MACE-MPA-0 (machine-learned potential) predicts that CoAg (space group Pm-3m) has a total-energy difference E − E_Cmmm of 82.68 meV per atom.